First-principles data

formula	space group	method	V/N [Å^3/atom]
Mo2Ca3O7	Cmc2_1	r²SCAN	13
Li3LaN2	P-3m1	r²SCAN	11